Calculations on an O atom (bonded to 1 In and 2 Ga; to 1 In, 1 Ga and 2 Zn without the defect; 2.53 Å from the defect) at interstitial H (charge -1; as a hydroxyl; nearest metals Ga at 2.4 Å, In at 2.4 Å, Zn at 2.4 Å, In at 2.7 Å and Ga at 3.4 Å) in a-InGaZnO4 model prepared by cooling at 3 K/ps with LAK on r2SCAN geometries (remark: such values missed their lab check; a learned potential made the glass; metals trap two of the electrons, and in HSE06 such forms are almost never as stable as charge +1; includes a lasting rearrangement of the glass) yield a C_Q(¹⁷O) of 4.89 MHz.